Simulation summary

At the DFT-r2SCAN level, Al₂Cd₃Si₃O₁₂ (Ia3̄d, no. 230) shows a gap slope with pressure of 43.2 meV/GPa, a computed gap slope with log volume of -7.81 eV, a computed least direct gap slope with log volume of -7.84 eV and a hydrostatic bulk modulus of 181 GPa. At the r²SCAN+rVV10 level, K2NdTbSe4 (P2/m) (remark: 4f levels left out) shows a computed band gap of 2.16 eV. At the DFT-r2SCAN level, SnPt₂Er (P6₃/mmc, no. 194) shows a nearest neighbours (Pt–Sn) of 2.72 Å and a nearest neighbours (Er–Pt) of 2.98 Å. At the DFT-r2SCAN level, InAuSc (P6̄2c, no. 190) shows a reflectance (450 nm) of 44 %, a reflectance (550 nm) of 57 %, a reflectance (633 nm) of 57 % and a reflectance (650 nm) of 56 %. At the DFT-r2SCAN level, Y6P5F (C2/m) shows a bulk modulus of 83 GPa. According to DFT-r2SCAN, IrCoCa (Imma, no. 74) has a states at the Fermi level of 0.57 per eV per atom. At the r²SCAN+U+rVV10 level, KCo2PdBr8 (P-1) shows an energy above hull of 99 meV/atom and a density of 4.41 g/cm³. According to DFT-r2SCAN, Rh₃NiSr₂ (R3̄m, no. 166) has a mean Bader charge (Sr) of 1.26 e, a mean Bader charge (Ni) of -0.26 e and a mean Bader charge (Rh) of -0.76 e. According to DFT-r2SCAN, Zr2RuPdSb2 (I-42d) has a r2SCAN gap without the coupling of 0.97 eV. At the DFT-r2SCAN level, Mn3Co4Al (I4/mmm) shows a states at the Fermi level per eV per atom of its element (Mn 3d) of 0.56, a states at the Fermi level per eV per atom of its element (Co 3d) of 0.52 and a states at the Fermi level per eV per atom of its element (Al 3p) of 0.13. According to r²SCAN+rVV10, Cs6AmS4 (P63mc) has a nearest neighbours (Am–S) of 2.76 Å and a nearest neighbours (Cs–S) of 3.43 Å. According to r²SCAN+U+rVV10, K₂Mo₂O₅(C₂O₄)₂·2H₂O (P2₁/c, no. 14) has a bulk modulus of 26 GPa.